formula  space group  system  functional  lowest optical phonon at the zone centre (negative if imaginary) [cm⁻¹]
tetragonal NiCuAl2  P4/mmm, #123  uniaxial strain ε = +2% along [001]  PET-OMat-S (machine-learned potential)  142.6